Within r2SCAN, a Na_Bi× center (11-fold site) in trigonal Bi₂Na₅Cs [P3m1, no. 156] (32-atom supercell) (remark: doubtful) is found to have a total magnetization of the cell of 0.250 μ_B and a maximum site-projected spin moment of 0.005 μ_B.
A Sn_Bi center (site 1 of 3) in orthorhombic Bi₄Se₃O₄ [Amm2, no. 38] (Sn doping level: 12.5%) was studied in r2SCAN (remark: doubtful), where its total magnetization of the cell equals 0.333 μ_B and its maximum site-projected spin moment equals 0.048 μ_B.
A Ge_P center in monoclinic ThBaP₂O₈ [C2/c, no. 15] (1-in-8 replacement) was studied in optPBE-vdW, where its total magnetization of the cell equals 1 μ_B and its maximum site-projected spin moment equals 0.508 μ_B.
Within PBEsol, a Fe_Cr× center in monoclinic Cr₂FeKO₈ [C2/m, no. 12] (36-atom supercell) (remark: not the ground state; doubtful: the moment doesn't fit the electron count, so bands are partly filled on this k-mesh) is found to have a total magnetization of the cell of 16.78 μ_B and a maximum site-projected spin moment of 3.647 μ_B.
Within SCAN+rVV10, a Rb_Ca× center in tetragonal Bi₂MgCaRb₂ [P-4m2, no. 115] (24-atom supercell) is found to have a total magnetization of the cell of 1 μ_B and a maximum site-projected spin moment of 0.107 μ_B.
Within r2SCAN, an Ag_Sc× center in cubic AgScCs₂F₆ [Fm-3m, no. 225] (40-atom supercell) is found to have a total magnetization of the cell of 2 μ_B and a maximum site-projected spin moment of 0.465 μ_B.
A V_I× center in rhombohedral LaF₂I [R-3m, no. 166] (32-atom supercell) was studied in r2SCAN, where its total magnetization of the cell equals 1 μ_B and its maximum site-projected spin moment equals 0.092 μ_B.
A Te_Bi center in tetragonal K₂Ca₂SbBi [P4mm, no. 99] (1-in-4 replacement) was studied in r²SCAN+D3(BJ)-ATM (remark: doubtful: the moment doesn't fit the electron count, so bands are partly filled on this k-mesh), where its total magnetization of the cell equals 0.758 μ_B and its maximum site-projected spin moment equals 0.039 μ_B.
Within LDA, a Bi_S center (site 3 of 3) in rhombohedral cadmium monosulfide [R3m, no. 160] (1-in-12 replacement) (remark: doubtful: the moment doesn't fit the electron count, so bands are partly filled on this k-mesh) is found to have a total magnetization of the cell of 0.592 μ_B and a maximum site-projected spin moment of 0.120 μ_B.
Within r²SCAN+D3(BJ)-ATM, a Ge_P center (next to 4 Al) in trigonal Al₃In₃P₂As₄ [P3m1, no. 156] (1-in-6 replacement) (remark: doubtful: the moment doesn't fit the electron count, so bands are partly filled on this k-mesh) is found to have a total magnetization of the cell of 0.556 μ_B and a maximum site-projected spin moment of 0.091 μ_B.
Within r2SCAN, a V_Se× center (site 2 of 2) in monoclinic diyttrium triselenide [C2/m, no. 12] (30-atom supercell) (remark: doubtful: the moment doesn't fit the electron count, so bands are partly filled on this k-mesh) is found to have a total magnetization of the cell of 1.216 μ_B and a maximum site-projected spin moment of 0.079 μ_B.
Within r²SCAN+rVV10, an Ag_Cd center (next to 1 S and 3 Te) in rhombohedral CdMgSTe [R3m, no. 160] (1-in-8 replacement) (remark: doubtful: the moment doesn't fit the electron count, so bands are partly filled on this k-mesh) is found to have a total magnetization of the cell of 0.556 μ_B and a maximum site-projected spin moment of 0.100 μ_B.